Computed values

- calcium lanthanum aluminum oxide (CaLaAl3O7) [Cmm2]: r2SCAN average partial charge on calcium by Bader partitioning 1.65 e, average partial charge on lanthanum by Bader partitioning 2.23 e, average partial charge on aluminum by Bader partitioning 2.55 e, average partial charge on oxygen by Bader partitioning -1.65 e
- Ba5Ru2O9Cl2 [P63/mmc]: r2SCAN shifted to the HSE06 gap n_∞ 1.98, ε_∞ 3.91, refractive index at 589 nm 2.06, Δn (long-wavelength limit) 0.014, birefringence at 589 nm 0.020, constringence 11